β-MoSi2 in P6222, As on Si's site, in the growth that favours it most, with chemical potentials relative to the elements of -0.02 eV for As and -0.28 eV for Si by r2SCAN with HSE06 band edges + a hydrogenic model with r2SCAN's band mass (remark: an unsure finite-size correction; not checked against measurements) -> formation energy with Fermi level at valence band top (charge 0) 1.63 eV
clean AlN(10-10), reaction In (adatom) + Al (top layer) → In (top layer) + Al (adatom) (an adatom's exchange into the top layer), 1.23 nm² cell by transition-state theory on RPBE//r2SCAN+rVV10 (remark: not checked against measurements) -> log10 of the rate constant of crossing the barrier in s⁻¹ (1100 °C) 2.7, log10 of the rate constant of crossing the barrier in s⁻¹ (1350 °C) 4.3, log10 of the rate constant of crossing the barrier in s⁻¹ (1600 °C) 5.4
CCCH2O* + O* → CCCHO* + OH* step on the (111) surface of Cu by RPBE//rev-vdW-DF2 -> activation barrier from the separately adsorbed reactants 0.81 eV
a-InGaZnO4 model prepared by cooling at 270 K/ps, O atom (bonded to 3 In and 2 Zn; 2.92 Å from the defect) at an O vacancy holding one H (charge +1; as H on metal; the missing O was bonded to 2 In and 2 Zn; nearest metals Zn at 2.0 Å, Zn at 2.0 Å, In at 2.1 Å, Zn at 3.2 Å and Ga at 3.3 Å) by LAK on r2SCAN geometries (remark: such values missed their lab check; a learned potential made the glass; includes a lasting rearrangement of the glass) -> quadrupole coupling C_Q of ¹⁷O -1.18 MHz
SiCl3I* → SiCl3* + I* on Co/Si-terminated CoSi(100) by RPBE//rev-vdW-DF2 (remark: the reactant is unbound in this method, so this means little) -> activation barrier from the adsorbed reactant 0.18 eV
5L MoS2 (AbA/BaB/AbA/BaB/AbA stacking), sites lettered from the bottom, anions in capitals by r2SCAN+rVV10 (remark: not checked against measurements) -> interlayer binding energy (per interface) 22.36 meV/Å², electrostatic potential step (vacuum above minus below) 0.0 mV, out-of-plane 2D polarization (positive upward) 0.000 pC/m
initially bare Ge(100), with buckled dimers (p(2×2)), after adsorbing 9.4 Br per nm², removal of one surface atom as GeBr3(g), 1.28 nm² cell by rev-vdW-DF2//r2SCAN+rVV10 (remark: not checked against measurements; a rebuilt layer, which a real surface needn't reach; an upper bound) -> removal energy (at the easiest site found, with any ligands taken from the surface) 1.65 eV
gadolinium-doped ZrO2 in the polar Pca2_1 phase, Gd on 6.25% of cation sites with compensating V_O on 1.56% of O sites, (111) film at +2% biaxial strain, one quasi-random Zr30Gd2O63 cell by r²SCAN (remark: not checked against measurements) -> mean static permittivity (at fixed strain) 32.3, static permittivity normal to the film (at fixed strain) 31.2, mean optical permittivity 4.94, static permittivity along the long axis a (at fixed strain) 22.9, static permittivity along b (at fixed strain) 32.4, static permittivity along the polar axis c (at fixed strain) 41.5
amorphous fluorinated silicon oxide (SiOF) with 7 at.% fluorine (simulation cell Si36F8O68), one H2 molecule, at one cell's bottleneck, in a ring of 8 Si and 8 O atoms, centred 2.4 Å from the nearest atom of the undisturbed glass, closest contact H to O 2.51 Å by PBE0-D3(BJ) on r2SCAN+rVV10 geometries (remark: not checked against measurements; the glass is a bond-switching model) -> barrier to permeation (highest point of the easiest path through the glass, relative to the free gas) 0.10 eV, barrier to diffusion (highest point of the easiest path through the glass, relative to the lowest site) 0.23 eV
transition state for SiCl3(CH2CH2CH3) + SiH(OSiH3)3 → Si(OSiH3)3(SiCl2(CH2CH2CH3)) + HCl in the gas phase, singlet path; second reactant: a molecular model of a hydride; surface modeled: silica by ωB97X-D3(BJ) -> H-Cl distance (forming bond) 1.75 Å, H-Cl Mayer bond order (forming bond) 0.29
RhCl3(ads) → RhCl2(ads) + Cl(ads) on Si-terminated RhSi(011) (MnP type, axes b < a < c) by harmonic transition-state theory on optB88-vdW//rev-vdW-DF2 (remark: the same calculation in rev-vdW-DF2 missed its lab check on barriers; the barrier may be too low, as DFT didn't follow the whole path; it probably has a faster way to split) -> log10 of the forward rate constant in s⁻¹ (200 °C) 8.7, log10 of the forward rate constant in s⁻¹ (300 °C) 9.5, log10 of the forward rate constant in s⁻¹ (400 °C) 10.0, log10 of the backward rate constant in s⁻¹ (300 °C, per site at unit coverages) 2.1, log10 of the reaction probability per collision from the gas (300 °C) 0.0
OH-covered wurtzite CoO(0001) (5.7 bridging OH/nm²) as a model for the native oxide on Co, full inhibitor layer of 3-hexyne (bound by hexyne + H* → C6H11*), 1.40 nm² cell, 2.8 molecules per nm² by rev-vdW-DF2//r2SCAN+rVV10 (remark: r2SCAN+rVV10 missed its lab check on layers' densities and losses; this layer may not form; this method nearly closes the oxide's gap) -> mean reaction energy per molecule -1.85 eV, reaction energy of putting back the most weakly held molecule -2.00 eV
conversion of H3PO4 and SiH2(SiH3)2 to P(O)(OH)2(OSiH2SiH3) and SiH4 in an aqueous medium, undissociated molecules at 1 mol/L in pure water, no explicit solvent by r2SCAN-D4/SMD//B3LYP-D4 (remark: checked against only a few measurements) -> Gibbs energy of reaction at 25 °C -59.4 kJ/mol
monoclinic HfO2, Hf-site Hg, net spin 1 μB at charge -3 and 0 μB at charge -4, in a metastable form at charge -4 by HSE06 (remark: one charge is never the lowest (negative U); one vibration describes it poorly; such barriers missed their lab check, and real ones can be far lower) -> classical capture barrier from the configuration-coordinate curves (electron capture at charge -3) 0.50 eV, Marcus capture barrier (electron capture at charge -3) 0.14 eV
wurtzite AlN in P63mc, C on N's site, charge +1, spin 1, about C1 symmetry, nucleus: N with 4 Al at 1.85 to 1.92 Å, 3.14 Å from the atom with the most spin, mean of 2 alike by PBEsol on HSE06 geometries -> isotropic ¹⁴N hyperfine coupling a 1.35 MHz, axial ¹⁴N hyperfine coupling b (A∥ = a + 2b) 1.61 MHz, quadrupole coupling eQVzz/h of ¹⁴N 0.37 MHz, net spin on the atom (in its Voronoi cell) 0.060 electrons
W in Pm-3n, no. 223, diffusion of interstitial F, under 1 bar each of HF and H2, as if the solution stayed dilute and no compound formed by PBEsol + harmonic transition-state theory on rescaled r2SCAN geometries and vibrations (remark: not checked against measurements) -> log10 of the permeability in atoms/(m s) (100 °C) -55.9, log10 of the permeability in atoms/(m s) (400 °C) -23.3, log10 of the permeability in atoms/(m s) (800 °C) -8.1
the reaction Al(EtCp)I2* → Al(EtCp)I* + I* on Al/Ir-terminated IrAl(110) by optB88-vdW//rev-vdW-DF2 (remark: the same calculation in rev-vdW-DF2 missed its lab check; the barrier may be too low, as DFT didn't follow the whole path; the barrier may be far too high, as the path may not begin at the reactant's lowest pose) -> activation barrier from the adsorbed reactant 0.42 eV, energy of the transition state relative to the gas-phase reactant -3.03 eV
CaPdCd2 in Pnma, no. 62, r2SCAN structure, axes c < a < b by LAK + Boltzmann transport with a constant relaxation time (remark: the same calculation in r2SCAN missed its lab check on Hall coefficients for a constant mean free path; the mean Hall coefficient's sign depends on the scattering that is assumed) -> ordinary weak-field Hall coefficient at 295 K (negative if electron-like) (field along a) -2.80 ×10⁻¹⁰ m³/C, ordinary weak-field Hall coefficient at 295 K (negative if electron-like) (field along b) 0.074 ×10⁻¹⁰ m³/C, ordinary weak-field Hall coefficient at 295 K (negative if electron-like) (field along c) 2.05 ×10⁻¹⁰ m³/C, ordinary weak-field Hall coefficient at 295 K (negative if electron-like) (averaged over directions) -0.225 ×10⁻¹⁰ m³/C
M-phase (P21/c) ZrO2 (-111) film with 6 layers of metal ions and vacuum on both sides, bare, doped with 1 La for Zr and 1 interstitial H per 44 Å² cell, dopants in the middle layers by r2SCAN+rVV10 (remark: not checked against measurements; the k-mesh can miss a band edge) -> ionisation energy (face with the higher vacuum level) 6.83 eV, ionisation energy (face with the lower vacuum level) 6.25 eV, electron affinity (face with the higher vacuum level) 3.48 eV, electron affinity (face with the lower vacuum level) 2.89 eV, computed band gap (counting any surface states) 3.4 eV
gas-phase oxidative addition RhCp + NH3 → RhH(NH2)Cp by ωB97M-V//ωB97X-D3(BJ) (remark: this method missed its lab check on activation energies) -> activation enthalpy at 298 K (from separated reactants, triplet path) 26.5 kJ/mol
Hf2Si in I4/mcm, Si vacancy by PBEsol + dilute-defect thermodynamics (remark: not checked against measurements) -> effective formation energy at low temperature (stoichiometric crystal) 2.58 eV
acetone adsorbed on 4H-SiC(0001), with one OH on each top Si atom, coverage 1.02 per nm², intact by rev-vdW-DF2//r2SCAN+rVV10 (remark: not checked against measurements; an idealized termination) -> adsorption energy (negative if bound) -0.37 eV
[Mn(C2H3O2)(H2O)4]⁺ cation in water, octahedral, sextet, ligand bound by 2 carboxyl O; ligand, in any protonation state: acetate by B3LYP-D4/C-PCM with 12 explicit outer waters (remark: a structure keeps a stray imaginary mode) -> mean bond length from Mn to the ligand's carboxyl O 2.300 Å, mean bond length from Mn to water 2.201 Å, number of hydrogen bonds donated to the outer waters 8, number of hydrogen bonds accepted from the outer waters 6
amorphous SiOCN containing 11 atomic percent hydrogen (modeled as Si40O40N18C10H14), one H2 molecule, at one cell's bottleneck, in a ring of 8 Si, 2 C, 1 N and 5 O atoms, centred 2.1 Å from the nearest atom of the undisturbed glass, closest contact H to O 2.16 Å by rev-vdW-DF2 on r2SCAN+rVV10 geometries (remark: not checked against measurements; the glass is a bond-switching model) -> barrier to permeation (highest point of the easiest path through the glass, relative to the free gas) 0.39 eV, barrier to diffusion (highest point of the easiest path through the glass, relative to the lowest site) 0.54 eV
the gas-phase dissociative ionization e⁻ + AlCl2(OtBu) → AlCl(OtBu) + Cl⁺ + 2 e⁻ by ωB97M-V//ωB97X-D3(BJ) (remark: not checked against measurements) -> thermochemical threshold energy at 0 K 18.11 eV
gaseous IrCp(CO)(N2), name: carbonyl(cyclopentadienyl)(dinitrogen)iridium by B2GP-PLYP-D3(BJ)//ωB97X-D3(BJ) (remark: not checked against measurements) -> vertical ionization energy 7.30 eV, adiabatic ionization energy 7.18 eV, adiabatic electron affinity (the anion is in loosely held pieces) 0.23 eV, anion vertical detachment energy (the anion is in loosely held pieces) 2.03 eV
anatase (TiO2), Ti-site Al, charge +1, spin 1, about Cs symmetry, nucleus: O with 3 Ti at 1.92 to 2.00 Å, 2.78 Å from the atom with the most spin, mean of 2 alike by PBEsol on HSE06 geometries (remark: a lower, rearranged state exists) -> isotropic ¹⁷O hyperfine coupling a -2.62 MHz, axial ¹⁷O hyperfine coupling b (A∥ = a + 2b) -3.97 MHz, quadrupole coupling eQVzz/h of ¹⁷O -0.92 MHz, net spin on the atom (in its Voronoi cell) 0.050 electrons
amorphous Si3N4 with 4.3 NH2 and 4.3 NH per nm², HfCl4 adsorbed on a full inhibitor layer of trichloro(propyl)silane (bound by Si(nPr)Cl3 + H* → SiC3H7Cl2* + HCl; 2.6 per nm²), 1.16 nm² cell by transition-state theory on optB88-vdW//r2SCAN+rVV10 (remark: not checked against measurements; one patch of a glass that a learned potential made; the slab has a lower form; with estimated vibrations) -> Arrhenius activation energy of molecular desorption (250 °C) 0.81 eV, log10 of the rate constant of molecular desorption in s⁻¹ (150 °C) 9.2, log10 of the rate constant of molecular desorption in s⁻¹ (250 °C) 11.0, log10 of the rate constant of molecular desorption in s⁻¹ (350 °C) 12.3
bare (0001)-oriented ruthenium surface, Ru atom (bonded to 8 C) of intact adsorbed RuCpEt(CO)2, coverage 0.99 per nm² by r2SCAN+rVV10 (remark: at best metastable, as a reacted form is lower) -> shortest bond length Ru-C 1.98 Å, longest bond length Ru-C 2.35 Å, height above the adsorbate-free surface's top heavy atom 2.4 Å
amorphous SiO2 bearing 4.1 OH groups per square nanometer, C atom (in C3H9HfNO; bonded to 3 H and N) of the adsorbed product of the step (O)2Hf(NEtMe)2* + H2O → (O)2Hf(NEtMe)(OH)* + HNEtMe (earlier: Hf(NEtMe)4 binds at O-H and loses NEtMe as HNEtMe, then the grafted group loses NEtMe as HNEtMe to another O-H), coverage 0.69 per nm² by r2SCAN ΔSCF on r2SCAN+rVV10 geometries (remark: its lab check passed, but had no case like this; one small patch, and a learned potential made the glass; the surface is metastable, as it has a lower form; the product may have lower forms) -> core-level C 1s binding energy (from the vacuum level of the adsorbate-free surface, calibrated to one measured line) 290.95 eV
Cu monomer at an A step (square microfacet) on Pt(111) by transition-state theory on PBEsol (remark: the same calculation in r2SCAN+rVV10 missed its lab check on barriers) -> rate per path of hopping along the step's foot (25 °C) 66 s⁻¹, rate per path of hopping along the step's foot (100 °C) 11000 s⁻¹, rate per path of hopping along the step's foot (250 °C) 3.5e+06 s⁻¹, rate per path of hopping along the step's foot (400 °C) 8.6e+07 s⁻¹
free pair of neutral tin and lead atoms, lowest electronic state found by scalar-relativistic r2SCAN -> energy of the next electron configuration found above the lowest (2 Å apart) 0.30 eV, energy of the next electron configuration found above the lowest (2.2 Å apart) 0.32 eV, energy of the next electron configuration found above the lowest (2.4 Å apart) 0.34 eV